Calculated properties

- N-decorated regular Si-Si bond near the Si₄O₅N₂/Si(001) interface, 1.0 Å into the Si from interface 1: HSE06 (remark: one site in one model; this method missed its lab check) isotropic N-14 hyperfine coupling constant of the atom with the largest spin density, charge state 0 12.8 MHz
- substitutional N on an O site near the amorphous HfO₂/amorphous InGaZn₄O₇ interface, 6.5 Å into the amorphous InGaZn4O7 from interface 2, at a site bonded to 1 Ga + 1 In + 2 Zn: HSE06 (remark: one site in one model; this method missed its lab check) isotropic N-14 hyperfine coupling constant of the atom with the largest spin density, charge state +4 15.5 MHz
- an O vacancy with added N near the interface of SiO2 on the polar faces of Al0.25Ga0.75N, 1.0 Å into the amorphous SiO2 from interface 1, the metal face, (0001), of Al0.25Ga0.75N against SiO2: HSE06 (remark: one site in one model; this method missed its lab check) isotropic N-14 hyperfine coupling constant of the atom with the largest spin density, charge state +2 40.3 MHz
- near-interface N_O plus H in an a-Al₂O₃/a-InGaZnO₄ stack, 6.5 Å into the amorphous InGaZnO4 from interface 1: HSE06 (remark: one site in one model; the passivant doesn't stay bonded at the defect; this method missed its lab check) isotropic N-14 hyperfine coupling constant of the atom with the largest spin density, charge state +4 20.3 MHz
- Ga-site vacancy close to the interface of SiO₂ on the polar GaN faces, 3.3 Å into the GaN from interface 1, the Ga face, (0001), of GaN against SiO2, at a site bonded to 4 N: HSE06 (remark: one site in one model; the defect moves or rebonds away from this site; this method missed its lab check) isotropic N-14 hyperfine coupling constant of the atom with the largest spin density, charge state +2 52.1 MHz
- an O vacancy with 2 N in place of 2 O beside it near the interface of Al2O3 on cation-terminated In0.5Ga0.5As(001), 0.1 Å into the In0.5Ga0.5As from interface 1, the upper cation-terminated (001) face of In0.5Ga0.5As against Al2O3: HSE06 (remark: one site in one model; this method missed its lab check) isotropic N-14 hyperfine coupling constant of the atom with the largest spin density, charge state +1 30.5 MHz
- NH-decorated O vacancy near the interface of orthorhombic HfO₂(100) on an amorphous SiO₂ layer, 0.7 Å into the orthorhombic HfO2 from interface 1: HSE06 (remark: one site in one model; the passivant doesn't stay bonded at the defect; its depth differs with its charge; this method missed its lab check) isotropic N-14 hyperfine coupling constant of the atom with the largest spin density, charge state +5 10.4 MHz
- near-interface V_Ga at Al₂SiO₅/GaN(0001), 3.5 Å into the GaN from interface 1, the Ga face, (0001), of GaN against Al2SiO5, at a site bonded to 4 N: HSE06 (remark: one site in one model; this method missed its lab check) isotropic N-14 hyperfine coupling constant of the atom with the largest spin density, charge state -2 38.7 MHz